DFT results

r2SCAN+DMFT at 600 K run on rutile niobium(IV) oxide [P4_2/mnm, no. 136], double counting: following, bands: r2scan, kelvin: 600 finished: relative change in resistivity for a tenfold reduction in the assumed scattering rate = 83 %
r2SCAN+DMFT at 600 K with no U on the anions and a fixed double counting run on magnesium manganese gold antimonide (Mg2MnAu3Sb3) [Imm2, no. 44], double counting: fixed, bands: r2scan, kelvin: 600 finished: relative change in resistivity for a tenfold reduction in the assumed scattering rate = 18 %, κel (DMFT, PM phase, T = 600 K) = 5.8 W/(m K)